Computed values

1. Zn<sub>0.67</sub>Mg<sub>0.33</sub>O (wurtzite), In content 8.33% of cation sites, compensating cation vacancies 4.17% of cation sites, stress-free, one quasi-random Zn26Mg16In4O48 cell, single domain: r2SCAN+rVV10 (remark: this method missed its lab check) piezoelectric charge constant d33 87.0 pm/V, piezoelectric charge constant d31 -29.5 pm/V, piezoelectric charge constant d15 -7.5 pm/V, clamped-film piezoelectric coefficient d33,f along c 26.24 pm/V
2. [Au(C<sub>3</sub>H<sub>4</sub>N<sub>2</sub>)(OH)(H<sub>2</sub>O)<sub>2</sub>]²⁺ complex in water, square planar, singlet, ligand bound by 1 ring N, protonated at ring N; ligand, in any protonation state: pyrazole: ωB97M-V/SMD//B3LYP-D4 with no outer waters intrinsic atomic orbital (IAO) charge of the Au atom 1.50 e, intrinsic atomic orbital charge on the pyrazole ligand 0.40 e, net IAO charge on coordinated hydroxide -0.40 e, IAO charge per coordinated H2O (avg.) 0.25 e, maximum hydrogen IAO charge 0.471 e
3. dissociative ionization of gaseous SiH<sub>2</sub>FCl into SiHFCl + H⁺ + 2 e⁻ by electron impact: ωB97M-V//ωB97X-D3(BJ) (remark: not checked against measurements) thermodynamic energy threshold E<sub>thr</sub> at 0 K 17.45 eV
4. gas-phase dissociation Ru(CO)4(PMe3)⁺ → Ru(CO)3(PMe3)⁺ + CO: ωB97M-V//ωB97X-D3(BJ) (remark: not checked against measurements; far from the other functionals) D(0 K) 1.12 eV
5. amorphous Ga-Zn-O with Ga:Zn = 1:5, O atom (bonded to 1 Ga and 3 Zn; 2.98 Å from the defect) at an O vacancy holding one H (charge -1; as H on metal; the missing O was bonded to 4 Zn; nearest metals Zn at 1.4 Å, Zn at 1.6 Å, Zn at 1.8 Å, Zn at 2.2 Å and Zn at 3.6 Å): DFT (r2SCAN) (remark: such values missed their lab check; a learned potential made the glass; metals trap two of the electrons, and in HSE06 such forms are almost never as stable as charge +1) oxygen-17 quadrupolar coupling C_Q -3.39 MHz, quadrupolar asymmetry parameter η<sub>Q</sub> 0.62
6. the gas-phase dissociative electron attachment e⁻ + Mo(CO)3(PF3) → Mo(CO)3⁻ + PF3: ωB97M-V//ωB97X-D3(BJ) (remark: not checked against measurements) thermodynamic energy threshold E<sub>thr</sub> at 0 K 0.33 eV
7. uncovered (111) face of rhodium, N atom (in C4H12N2Si; bonded to 2 C and Si, and to Rh of the surface) of reacted SiH2(NMe2)2 (split into C4H12N2Si (on Rh) and 2 × H (on Rh)), coverage 1.01 per nm²: RPBE ΔSCF on r2SCAN+rVV10 geometries (remark: not checked against measurements; other products may be lower) core-level N 1s binding-energy shift (relative to N bonded to 2 C and Si in gaseous SiH2(NMe2)2, after adding the adsorbate-free surface's work function) -0.06 eV
8. triply O-backbonded Ge dangling bond near the interface of nitrogen-incorporated GeO<sub>2</sub> on Ge(001), 5.1 Å into the amorphous GeO2 from interface 1: TASK (remark: one site in one model; shallow levels aren't counted) thermodynamically stable charge state with the Fermi level at the Ge valence band maximum 0.00 e, thermodynamically stable charge state for E<sub>F</sub> at the Ge CBM -1 e
9. uncovered (111) face of copper, surface Cu atom (bonded to 9 Cu, and to O of the adsorbate; 0.1 Å above the adsorbate-free surface's top heavy atom; one of 6 alike) beside intact adsorbed RuO4, coverage 1.14 per nm²: RPBE ΔSCF on r2SCAN+rVV10 geometries (remark: its lab check passed, but had no case like this) E<sub>B</sub>(Cu 2p3/2) (E<sub>F</sub> = 0, calibrated to one experimental line) 932.42 eV, Cu 2p3/2 binding energy shift relative to the substrate peak -0.39 eV
10. OH⁻-mediated Si–N bond breaking in the Si(NHSiH<sub>3</sub>)<sub>2</sub>(NH<sub>2</sub>)-NHSiH<sub>3</sub> cluster model of silicon nitride in water, 3 further explicit waters, etchant at 1 mol/L, associative path: ωB97M-V/SMD//B3LYP-D4 (remark: this method missed its lab check) relative electronic energy of the pre-reactive complex (separated reactants set to zero) -36.6 kJ mol⁻¹, electronic energy ΔE of the first TS (formation of the silicon-oxygen bond) with the isolated reactants as zero -19.0 kJ mol⁻¹, electronic energy of the first intermediate (adduct) relative to the separated reactants -55.9 kJ mol⁻¹, electronic energy of the second transition state (hydrogen transfer) with respect to the isolated reactants -22.9 kJ mol⁻¹, ΔE<sub>el</sub>(separated reactants → adduct IM2) -34.3 kJ mol⁻¹, electronic energy of the silicon–nitrogen bond cleavage transition state (TS3) referenced to the infinitely separated reactants -31.0 kJ mol⁻¹
11. (N<sub>2</sub>)_i in a-GaZnO (Ga:Zn = 1:1), at a site beside a void where it rests at charge 0 as an N2 molecule, with N bonded to no metal, and N bonded to Zn at 2.21 Å, Fermi level at the conduction band minimum, against N2 gas: DFT (r2SCAN) (remark: a learned potential made the glass; not checked against measurements; without dispersion; one site in one model) E<sub>f</sub> (q = 0) 0.58 eV
12. orthorhombic NiSi (Pnma), migration of the Mn<sub>Ni</sub>–V<sub>Ni</sub> pair, path: the lowest for long-range travel: DFT (r2SCAN) (remark: a rival form or path lies close; not checked against measurements) activation volume for migration (positive when the barrier increases with pressure) 3.4 Å^3, slope of migration energy vs. tensile biaxial strain in the (001) plane 1 meV/%, strain coefficient of the migration energy under uniaxial tension along [100] 36 meV/%
13. gaseous SnO2, name: tin dioxide: ωB97X-D3(BJ) center–ligand internuclear distance R(Sn–O) 1.794 angstrom, θ_O-Sn-O 180 degrees
14. Ni<sub>2</sub>Al<sub>3</sub> (P-3m1), C<sub>i</sub> center: DFT (PBEsol) (remark: not checked against measurements) relative formation energy of C (most stable site = 0) under extreme Ni-rich conditions, at which a native defect forms at no energy cost 0.00 eV, relative formation energy of C (most stable site = 0) under extreme Al-rich conditions, at which a native defect forms at no energy cost 0.68 eV, relative formation energy of C (most stable site = 0) at chemical potentials midway between the two limits 0.23 eV
15. single B atom adsorbed on a suspended 2H-MoS<sub>2</sub> monolayer: hybrid DFT (HSE06) (remark: the same atoms are lower as another defect; such sites, shapes and spins missed their lab check) net spin magnetic moment (q = -1) 2 Bohr magnetons, d<sub>min</sub>(B–S) in charge state -1 1.85 angstrom, z(B) − z(outer atomic plane), charge state q = -1 0.07 angstrom, Bader charge on B (q = -1) 1.22 e
16. AlMe2Cl adsorbed on α-quartz SiO2(0001) with 9.7 geminal silanols per nm², coverage 0.70 per nm², intact: ωB97M-V//r2SCAN+rVV10 (remark: the same calculation in r2SCAN+rVV10 missed its lab check) adsorption energy referenced to half a gas-phase [AlMe2Cl]2 molecule -0.58 eV
17. hexagonal La<sub>2</sub>O<sub>3</sub>, V<sub>O</sub>-V<sub>La</sub> complex, charge -2, spin 1/2, on the O site with 4 La at a mean 2.39 Å, about Cs symmetry, nucleus: La with 6 O at 2.35 to 2.66 Å, 4.02 Å from the atom with the most spin, mean of 2 alike: PBEsol on HSE06 geometries (remark: the isotropic part lacks core polarization) A<sub>iso</sub>(¹³⁹La) 265 MHz, axial component T of the ¹³⁹La A-tensor (A∥ = a<sub>iso</sub> + 2T) 24.1 MHz
18. atomic H adsorbed on GaN(10-10), with one F on each top Ga and one H on each top N, coverage 1.01 per nm²: r2SCAN+rVV10 (remark: not checked against measurements; a self-trapped state could be lower; the gap nearly closes, so it's sensitive to the cell and method) E<sub>slab</sub>+ads − E<sub>slab</sub> − E<sub>ads</sub>,free -0.52 eV, adsorption energy relative to ½ H<sub>2</sub> 1.82 eV
19. In-doped polar orthorhombic Hf<sub>0.5</sub>Zr<sub>0.5</sub>O<sub>2</sub> (Pca2₁) with In on 12.5% of cation sites and charge-compensating vacancies on 3.12% of O sites, stress-free, one quasi-random Hf14Zr14In4O62 cell: DFT-LDA (remark: the polar phase is strongly distorted) average clamped static dielectric constant 28.9, static dielectric tensor component ε<sub>11</sub> at fixed strain, with 1 along the long axis a 21.8, strain-clamped static dielectric constant ε<sub>bb</sub> 28.7, static relative permittivity ε<sub>r</sub> along the polar c-axis at constant strain 36.2
20. in-layer Co interstitial defect in free-standing ML 2H-MoTe<sub>2</sub>: rev-vdW-DF2 favored charge state with the Fermi energy at the gap centre 0.00 e
21. HfCl<sub>4</sub> on Si<sub>0.5</sub>Ge<sub>0.5</sub>(100)-(2×1):H, one H on every dimer atom, coverage 0.82 per nm², intact: RPA@PBEsol//r2SCAN+rVV10 (remark: not checked against measurements; one random arrangement of the alloy) E<sub>slab</sub>+ads − E<sub>slab</sub> − E<sub>ads</sub>,free -0.45 eV
22. bare Ru(0001), surface Ru atom (bonded to H and 9 Ru, and to C of the adsorbate; level with the adsorbate-free surface's top heavy atom) beside reacted tricarbonyl(2,3-dimethylbutadiene)ruthenium (split into C8H10O2Ru (on Ru) and CO (on Ru)), coverage 0.99 per nm²: r2SCAN ΔSCF on r2SCAN+rVV10 geometries (remark: its lab check passed, but had no case like this; other products may be lower) E<sub>B</sub>(Ru 3d5/2) (E<sub>F</sub> = 0, calibrated to one experimental line) 279.77 eV, Ru 3d5/2 binding energy shift relative to the substrate peak -0.22 eV, initial-state term of ΔE<sub>B</sub>(Ru 3d5/2) relative to the substrate line -0.19 eV, ΔBE_final(Ru 3d5/2) vs. substrate peak -0.03 eV
23. bare TiN(100) surface, ordered monolayer of the amine C12H27N (R-NH2 → RNH2*, R = dodecyl): rev-vdW-DF2 (remark: this kind of calculation missed its lab check) SAM packing density with the lowest energy per adsorbate (3.2 vs 3.74 vs 4.48) 3.20 molecules/nm²
24. conversion of adsorbed Ir(acac)3 and adsorbed atomic oxygen into adsorbed Ir(CH<sub>3</sub>C(O)CC(CH<sub>3</sub>)O)(acac)2 and adsorbed OH on Ir(211), acac: acetylacetonate: RPBE//rev-vdW-DF2 (remark: this method puts whole depositions too far uphill) reaction energy with each species adsorbed separately -0.13 eV